{"compound": "S1 Se7 Sn2 V2", "space_group": "Cm", "system": "P substituting for Se (site 5 of 7), dopant: P, 14.3%", "method": "PBEsol+DMFT", "maximum dynamically screened moment of a d shell in the paramagnetic state [Bohr magnetons]": 1.692, "largest instantaneous d-electron local moment [Bohr magnetons]": 2.303}
{"compound": "In5AlP6", "space_group": "Pmm2", "system": "neutral Al-on-In antisite (site 3 of 3), 24-atom cell, from the pure elements", "method": "PBEsol", "energy of formation [eV]": -0.63}
{"compound": "Sc3SnO", "space_group": "P4/mbm", "method": "HSE06", "remark": "doubtful: it includes the strain energy of another functional's geometry", "E_form [eV per atom]": -1.56}
{"compound": "Hf-Zn-In compound Hf2ZnIn", "space_group": "P4/mmm", "system": "(1 1 0) facet, 4.3 Å thick film", "method": "PBEsol", "density of electronic states g(E) within roughly 0.2 eV on either side of the Fermi level [states/eV per atom]": 1.710}
{"compound": "S1 Se2 Sn2 Te1", "space_group": "Imm2", "method": "N12", "remark": "doubtful: it includes the strain energy of another functional's geometry", "E_form [eV per atom]": -0.26}
{"compound": "Sc-Zr-Ga compound Sc2ZrGa2", "space_group": "P4/mbm", "method": "PET-OMAD-S (machine-learned potential)", "Voigt–Reuss–Hill shear modulus [GPa]": 39.08, "isotropic Young's modulus in the Voigt–Reuss–Hill (VRH) scheme [GPa]": 100.6, "c11 [GPa]": 135.4, "c12 [GPa]": 59.95, "c13 [GPa]": 62.81, "c33 [GPa]": 85.14}
{"compound": "KTlCl2 (potassium thallium chloride)", "space_group": "R-3m", "method": "r2SCAN+rVV10", "calculated largest gap near E_F [eV]": 4.051, "calculated energy gap between occupied and unoccupied states [eV]": 4.051}
{"compound": "Mn2GeSe4", "space_group": "I-42m", "system": "(101) surface, 15.2 Å film", "method": "MGGAC", "remark": "not the ground state", "ionization potential (IP) [eV]": 6.18}
{"compound": "PdPtSb2 (palladium platinum antimonide)", "space_group": "P-3m1", "system": "neutral Pd-on-Sb antisite, 36-atom host supercell, chemical potentials taken from the elemental phases", "method": "r2SCAN+SOC", "remark": "doubtful: it includes the strain energy of another functional's geometry", "energy of formation [eV]": 0.88}
{"compound": "Co2Al5", "space_group": "P63/mmc", "system": "Ge substituting for Al (next to 10 Al and 3 Co), 1 in 20", "method": "PBEsol", "density of electronic states g(E) within roughly 0.4 eV on either side of the Fermi level [states/eV per atom]": 0.289}
{"compound": "Fe5As (iron arsenide)", "space_group": "Cmmm", "system": "(0 1 0) facet, 11.8 Å thick film", "method": "HSE12s", "net magnetic moment μ [Bohr magnetons per atom]": 2.51}
{"compound": "CsBi2F7 (cesium bismuth fluoride)", "space_group": "Cmmm", "system": "(1 0 0) facet, 14.5 Å thick film", "method": "OFR2", "remark": "doubtful: it includes the strain energy of another functional's geometry", "surface energy γ [J/m2]": 0.31}
{"compound": "Pd3Ni3Ge2Si", "space_group": "P-62m", "system": "(10-10) surface, 21.5 Å film", "method": "HSE06", "calculated band gap [eV]": 0.00}
{"compound": "Sr2CuO3", "space_group": "Immm", "system": "Bi substituting for Cu, 1 in 5", "method": "HSE06", "remark": "doubtful: the average over energy may be far from the value at the Fermi level itself, and can even change the other way", "density of electronic states g(E) within roughly 0.4 eV on either side of the Fermi level [states/eV per atom]": 0.103}
{"compound": "Ba-La compound Ba8La", "space_group": "I4/mmm", "system": "neutral Ba vacancy (next to 10 Ba and 2 La), 27-atom cell, La-rich growth conditions", "method": "WC", "remark": "doubtful: it includes the strain energy of another functional's geometry", "energy of formation [eV]": 2.14}
{"compound": "CdHfF6", "system": "(001) film, about 8 Å thick", "method": "r2SCAN", "EA [eV]": 4.19}